Computed values

LaTl5Te4 (C2/m), (010) surface, 9.2 Å film by DFT-r2SCAN → E_surf 0.31 J/m²
Sc3Zn7Ga2(1 0 0) surface (C2/m), slab thickness = 8.5 Å by DFT-HSE06 (remark: doubtful: it includes the strain energy of another functional's geometry) → E_surf 1.07 J/m²